formula & symmetry & method & V/N [Å³ per atom] \\
\hline
MgMnRh$_{4}$O$_{8}$ & F$\bar{4}$3m, no. 216 & MACE-MPA-0 (machine-learned potential) & 12 \\
RuNiSi$_{4}$ & P4/mmm, no. 123 & PET-OMat-S (machine-learned potential) & 14 \\
W2AlN & P63/mmc & GGA-PBE & 13 \\
HgZnSe2 & P3m1 & Stillinger-Weber (force field) & 25 \\